First-principles data

At the DD-r²SCAN level, the point defect Mo_i in monoclinic hafnium dioxide (P21/c, no. 14) (N↑ − N↓ equivalent to 1 μB at q = -1 and 0 μB at q = -2) shows a mass-weighted displacement ΔQ between the charge states (-1/-2) of 6.05 amu^½ Å and a largest displacement of an atom between the charge states (-1/-2) of 0.31 Å. According to HISS, a B_Si-Va_O pair in alpha-quartz silicon dioxide (N↑ − N↓ equivalent to 1 μB at q = 0 and 0 μB at q = -1) (remark: the pair isn't bound at some charges) has a mass-weighted displacement ΔQ between the charge states (0/-1) of 7.69 amu^½ Å and a largest displacement of an atom between the charge states (0/-1) of 0.95 Å.